Computed values

| formula | system | theory | remark | minimum Ge–Ge bond length [Å] | longest Ge–Ge bond [Å] | d(Ge–N_ads) [Å] |
|---|---|---|---|---|---|---|
| OH/H-terminated Ge(100)-(2×1) (one of each per dimer, all OH on the same side of the dimer row) | surface Ge atom (bonded to 3 Ge, and to N of the adsorbate; 1.6 Å below the adsorbate-free surface's top heavy atom) beside reacted Hf(NMe2)4 (turned into C8H26HfN4O (with H2O from the slab, on Ge and O)), 0.78 nm⁻² coverage | r2SCAN+rVV10 | other products may be lower | 2.44 | 2.52 | 1.95 |